Simulation summary

According to DFT (PBEsol), F diffusion along the Σ11 (113)[1-10] symmetric tilt grain boundary in bcc W (remark: the same calculation in r2SCAN missed its lab check) has an Em(F_i) along [1-10] of 0.67 eV and an Em(F_i) along [33-2] of 3.36 eV.